Calculated properties

compound & symmetry & case & theory & result \\
\hline
cubic NiSi$_{2}$(111) surface & Fm-3m & fluorite-type structure, 15.5 Å slab, relaxed in the 1×1 cell, cut between atomic planes 1.55 Å apart, with Si outermost on both sides, for the outermost Si atom & r²SCAN & out-of-plane displacement Δz from the bulk site (positive outward) -0.10 angstrom; lateral atomic relaxation from the bulk-truncated position 0.00 angstrom; QTAIM atomic charge 0.38 e; d$_{min}$(Si-Ni) 2.31 angstrom \\
cubic RuAl & Pm-3m & step running along the [1-10] direction on the (110) facet, unreconstructed, one layer high, from the vicinal (3 3 -1) surface with terraces 8.9 Å wide, lowest-energy edge termination in PBEsol at midway chemical potentials, whose least coordinated atom is Al with 7 neighbours, with 0.5 more Al atoms per period than the crystal and its terraces would have, for the Al atom with 13 neighbours within 3.09 Å & GGA-PBEsol & displacement Δz from the ideal bulk site along the outward normal of the vicinal surface 0.02 angstrom; mean bond strain with respect to the bulk crystal -0.2 % \\
cubic NiAl & Pm-3m & ledge along [011] on the (100) surface terminated by the Al layer, unreconstructed, one layer high, from the vicinal (5 -1 1) surface with terraces 10.1 Å wide, third lowest-energy edge termination in PBEsol at midway chemical potentials, whose least coordinated atom is Al with 4 neighbours, with 1 more Al atom per period than the crystal and its terraces would have, for the Ni atom with 11 neighbours within 2.98 Å & GGA-PBEsol & displacement Δz from the ideal bulk site along the outward normal of the vicinal surface -0.04 angstrom; mean bond strain with respect to the bulk crystal -1.4 %; centre of the occupied d band (ε$_{d}$ − E$_{F}$) -2.53 eV \\
CoSi$_{2}$ & - & B step edge (close-packed, triangular microfacet) on the (111) face, fluorite structure, unreconstructed, terrace ending in a whole Si-Co-Si layer, one layer high, from the vicinal (110) surface with terraces 4.3 Å wide, second lowest-energy edge termination in PBEsol at midway chemical potentials, whose least coordinated atom is Si with 3 neighbours, with 1 more Si atom per period than the crystal and its terraces would have, for the Si atom with 7 neighbours within 2.76 Å & GGA-PBEsol & displacement Δz from the ideal bulk site along the outward normal of the vicinal surface -0.01 angstrom; mean bond strain with respect to the bulk crystal 0.2 % \\